Calculated properties

## bare a-InGaZnO4 surface, surface Ga atom (bonded to 4 O, and to N of the adsorbate; 1.9 Å below the adsorbate-free surface's top heavy atom) beside intact adsorbed SiH(NMe2)3, adsorption density 0.86 nm⁻²
r²SCAN+rVV10 results
remark: one small patch, and a learned potential made the glass; at best metastable, as a reacted form is lower; a bond of the surface opens
Ga-O bond length (min): 1.81 Å
longest Ga–O bond: 2.22 Å
Ga–N(ads) bond length: 1.97 Å